Calculated properties

1. Cu5 Ni1 Pt6 (space group P2/m, No. 10): DFT (r2SCAN) site-projected magnetic moment of Ni 1.12 Bohr magnetons
2. YCrF7 (space group P21/c): r2SCAN+U site-projected magnetic moment of Cr 1.62 Bohr magnetons
3. As1 Cr1 Se1 (space group Pca2_1, No. 29): DFT (r2SCAN) site-projected magnetic moment of Cr 2.94 Bohr magnetons, site-projected magnetic moment of As -0.13 Bohr magnetons, site-projected magnetic moment of Se -0.07 Bohr magnetons
4. Ra2FeNpO6 (space group I4/mmm): r2SCAN+U site-projected magnetic moment of Fe 3.38 Bohr magnetons, site-projected magnetic moment of Np 1.15 Bohr magnetons